## rhombohedral carbon bisulfide (R-3c, No. 167)
DD-RSH-CAM results
calculated Eg^dir: 5.352 eV